Simulation summary

crystal	space group	case	theory	remark	minimum first-shell distance around Au [Å]	d_max from Au to its first coordination shell [Å]
AuInCl₄	C2/m, #12	at a pressure of 2 GPa	PBE+D3(BJ)	doubtful	2.681	2.681